r²SCAN gives ErTi4N6 in Cmcm an enthalpy of formation of -1.86 eV/atom.